Calculations on cubic PbTiO3 (Pm-3m) with r2SCAN, over all directions yield an electron band mass of 0.75 m0. Calculations on triclinic Ag₁₆Ge₇O₂₀(CO₄) (P1, #1) with HSE06 yield a mean atomic volume of 14.3 Å^3/atom.